With PBEsol on HSE06 geometries, we obtain for nickel in an interstitial position in corundum (Al2O3) (charge +1, spin 1/2, about Ci symmetry, nucleus: Al with 6 O at 1.84 to 2.01 Å and 1 Ni at 2.18 Å, 2.18 Å from the atom with the most spin, mean of 2 alike) (remark: the isotropic part lacks core polarization) an a_iso(²⁷Al) of -15.2 MHz and a ²⁷Al anisotropic hyperfine constant b (A∥ = a + 2b) of 0.92 MHz. With r2SCAN on HSE06 geometries, we obtain for O on N's site next to Ti on Al's site in wurtzite AlN (space group P63mc) (charge 0, spin 1, about Cs symmetry, nucleus: Al with 4 N at 1.84 to 1.91 Å, 3.15 Å from the atom with the most spin, mean of 2 alike) (remark: the isotropic part lacks core polarization) an a_iso(²⁷Al) of 7.66 MHz and a ²⁷Al anisotropic hyperfine constant b (A∥ = a + 2b) of 0.66 MHz.